{"formula": "Sn4 supported on trimethylsilylated α-cristobalite SiO₂(101) with OSiMe3 and OH surface densities of 2.4 and 2.4 nm⁻², respectively", "case": "lowest total energy among the structures sampled, no cluster-surface reaction", "xc": "rev-vdW-DF2", "remark": "the same calculation in r2SCAN+rVV10 missed its lab check; may include a change of the surface itself", "reaction energy for dissociation into adsorbed fragments of 2 and 2 atoms [eV]": 3.38}